DFT results

r2SCAN+rVV10 run on Ge2 S1 Se2 Sn2 Te1 in Cm, at 1 GPa finished: longest center-to-vertex distance in the Sn coordination polyhedron = 3.180 Å, volume strain ε_V = -3.951 %
DFT-r2SCAN run on Cd2 P1 Sb3 Sn2 in C2, +1.2% biaxial strain in the (001) plane finished: longest center-to-vertex distance in the Sn coordination polyhedron = 2.847 Å, ε_zz (z normal to the (001) plane) = -1.099 %
DFT-PBEsol run on As1 Bi1 Sb2 Sn2 Zn2 in P1 finished: longest center-to-vertex distance in the Sn coordination polyhedron = 2.885 Å
DFT-r2SCAN run on orthorhombic tin monosulfide in Pnma finished: longest center-to-vertex distance in the Sn coordination polyhedron = 2.644 Å
DFT-HSE06 run on Ag4 Cd1 Hg1 S4 Se4 Sn2 in P1, at 3 GPa finished: longest center-to-vertex distance in the Sn coordination polyhedron = 2.523 Å, volume strain ε_V = -5.175 %
r2SCAN+rVV10 run on tin(II) oxalate (SnC2O4) in C2/c, -0.5% biaxial strain in the (001) plane finished: longest center-to-vertex distance in the Sn coordination polyhedron = 2.381 Å, ε_zz (z normal to the (001) plane) = 0.322 %
r2SCAN+rVV10 run on F2 H18 N2 Pd1 Sn6 in C2/m, at 1.5 GPa finished: longest center-to-vertex distance in the Sn coordination polyhedron = 1.716 Å, volume strain ε_V = -13.97 %
DFT-r2SCAN run on Mo1 S6 Se2 Sn3 in C2/m, at 1 GPa finished: longest center-to-vertex distance in the Sn coordination polyhedron = 2.695 Å, volume strain ε_V = -2.386 %
DFT-r2SCAN run on Co2 Pd1 Sn4 in C2/m, +1.6% biaxial strain in the (100) plane finished: longest center-to-vertex distance in the Sn coordination polyhedron = 3.268 Å, ε_zz (z normal to the (100) plane) = -1.432 %
DFT-r2SCAN run on Ag1 Cu1 Sn1 Te3 in P2_1/m, -1.6% uniaxial strain along [100] finished: longest center-to-vertex distance in the Sn coordination polyhedron = 3.083 Å, strain averaged over the two transverse directions = 0.389 %
DFT-r2SCAN run on Cu5 Sn1 in Cmmm, at 12 GPa finished: longest center-to-vertex distance in the Sn coordination polyhedron = 2.639 Å, volume strain ε_V = -7.020 %
DFT-r2SCAN run on ordered Sn0.5Ge0.5 in Amm2, -1% uniaxial strain along [100] finished: longest center-to-vertex distance in the Sn coordination polyhedron = 3.522 Å, strain averaged over the two transverse directions = 0.368 %
DFT-r2SCAN run on S2 Sb2 Sn2 Te3 in Cm, -4.5% biaxial strain in the (100) plane finished: longest center-to-vertex distance in the Sn coordination polyhedron = 3.435 Å, ε_zz (z normal to the (100) plane) = 1.215 %
DFT-r2SCAN run on Cd4SnSiO8 in P2/m, at 4.5 GPa finished: longest center-to-vertex distance in the Sn coordination polyhedron = 2.065 Å, volume strain ε_V = -2.572 %
DFT-PBEsol run on S2 Se2 Sn7 Te3 in C2/m, +1.5% uniaxial strain along [100] finished: longest center-to-vertex distance in the Sn coordination polyhedron = 3.234 Å, strain averaged over the two transverse directions = -0.244 %
DFT-r2SCAN run on Cu4SnGeTe6 in Cm, -0.5% uniaxial strain along [010] finished: longest center-to-vertex distance in the Sn coordination polyhedron = 2.860 Å, strain averaged over the two transverse directions = 0.135 %